Calculated properties

Compound & Case & Functional & Remark & Mean reaction energy per molecule [eV] & Reaction energy of putting back the most weakly held molecule [eV] \\
\hline
non-crystalline SiO2 with 4.1 surface OH groups per square nanometer & full inhibitor layer of FC6H4NH2 (bound by FC6H4NH2 + OH* → C6H5NF* + H2O), lateral cell area 1.45 nm², 3.4 molecules per square nanometre & optB88-vdW//r2SCAN+rVV10 & r2SCAN+rVV10 missed its lab check on layers' densities and losses; one patch of a glass that a learned potential made; the full layer is unfavourable at 200 °C and 100 Pa; the slab has a lower form; this layer may not form & 0.02 & 0.13 \\
bare TiN(100) & full inhibitor layer of CF3COOH (bound by CF3COOH → C2O2F3* + ½ H2), 1.78 nm² cell, 5.6 molecules per nm² & optB88-vdW//r2SCAN+rVV10 & r2SCAN+rVV10 missed its lab check on layers' densities and losses & -2.51 & -2.25 \\
hydroxylated m-ZrO2(-111) with 4.5 × 10¹⁴ bridging OH/cm² & full inhibitor layer of trimethoxy(propyl)silane (bound by Si(nPr)(OMe)3 + H* → SiC5H13O2* + CH4O), lateral cell area 1.33 nm², 2.3 molecules per square nanometre & r2SCAN+rVV10 & this method missed its lab check on layers' densities and losses; sensitive to the site & -1.77 & -1.85 \\
amorphous Si3N4 with 4.3 NH2 and 4.3 NH per nm² & full inhibitor layer of imidazole (bound by imidazole → C3H3N2* + H*, opening a bond of the surface), 1.16 nm² cell, 1.7 molecules per nm² & r2SCAN+rVV10 & this method missed its lab check on layers' densities and losses; one more molecule would fit; one patch of a glass that a learned potential made; sensitive to the site; the slab has a lower form; this layer may not form & -1.33 & -1.25 \\